DFT results

cubic TiN (space group Fm-3m, No. 225), (3 -1 1) facet, unreconstructed vicinal with (100) terraces, next-to-lowest-energy edge termination in PBEsol with chemical potentials halfway between their limits, least coordinated site 3-coordinate Ti, 0.5 N missing per repeat compared with bulk and terraces by r2SCAN+rVV10 on rescaled PBEsol geometries (remark: not checked against measurements; run without spin, though a magnetic state lies lower) -> surface energy (chemical potentials midway between the pure elements' limits) 3.3 J m-2
zinc-blende AlP, interstitial silicon by DD-RSH-CAM (remark: a lower state may be missing; the guest may have taken a host atom's site; this method missed its lab check) -> highest stable charge q 4 e
an isolated pair of neutral Ne and Na atoms, lowest electronic state found, relative to the separate atoms by scalar-relativistic PBE0 (remark: not checked against measurements) -> interaction energy ΔE_int at 0.1 Å 8367.4 eV, interaction energy ΔE_int at 0.125 Å 5874.1 eV, interaction energy ΔE_int at 0.15 Å 4341.5 eV, interaction energy ΔE_int at 0.2 Å 2628.1 eV, interaction energy ΔE_int at 0.25 Å 1709.9 eV, interaction energy ΔE_int at 0.3 Å 1146.3 eV
dissociation of adsorbed NO into adsorbed N and O on Si-terminated tetragonal WSi2(112) by rev-vdW-DF2 (remark: this method missed its lab check; the surface itself rearranges) -> intrinsic activation energy of the surface step, from the adsorbed reactant 0.19 eV
gas-phase reaction TeCl2 + NH3 → TeCl(NH2) + HCl by r2SCAN-D4//PBE0-D3(BJ) (remark: not checked against measurements; the saddle lies below the separated products; the barrier from the reactants' complex may be much higher) -> one-step barrier height in enthalpy at 298 K with respect to the free reactants 5.3 kJ/mol
a parallel bilayer of MoSi2N4 sliding from AbBcBbA BcCaCcB to AbBcBbA CaAbAaC stacking, sites lettered from the bottom, anions in capitals by optB86b-vdW (remark: the same calculation in r2SCAN+rVV10 missed its lab check; sensitive to the choice of valence shells) -> shear domain-wall width w from the Frenkel-Kontorova (FK) model 7.28 nm
gaseous BH(OMe), name: hydrido(methoxo)boron by binary-encounter-Bethe (BEB) theory on Hartree-Fock orbitals with an ωB97M-V threshold (remark: not checked against measurements) -> peak total electron-impact ionisation cross-section 6.46 Å², electron energy E_max at peak ionization cross section 78 eV
SiMe3(NMe2) adsorbed on fluorinated rutile TiO2(110), with 5.2 terminal F and 5.2 bridging F per nm², molecular adsorption, coverage 0.87 nm⁻² by r2SCAN+rVV10 (remark: the gap nearly closes, so it's sensitive to the cell and method; the surface is metastable, as it has a lower form) -> min. nonbonded d(H···Ti), H in adsorbate, Ti in surface 3.27 Å, largest-magnitude change in Si-N bond length on adsorption (signed) 0.055 Å, largest-magnitude change in Si-C bond length on adsorption (signed) -0.017 Å, largest-magnitude change in C-H bond length on adsorption (signed) -0.011 Å